1. CeOsGe3 in No. 107: r2SCAN Ce 5d contribution to N(EF) in states per eV per Ce atom 0.26, Ce 4f contribution to N(EF) in states per eV per Ce atom 1.05, Os 5d contribution to N(EF) in states per eV per Os atom 0.57, Ge 4s contribution to N(EF) in states per eV per Ge atom 0.050, Ge 4p contribution to N(EF) in states per eV per Ge atom 0.22
2. NbRh2 in No. 62: r2SCAN ε″ (interband, 0.5 eV) 85, ε″ (interband, 0.75 eV) 68, ε″ (interband, 1 eV) 49, ε″ (interband, 1.25 eV) 42, ε″ (interband, 1.5 eV) 40, ε″ (interband, 2 eV) 33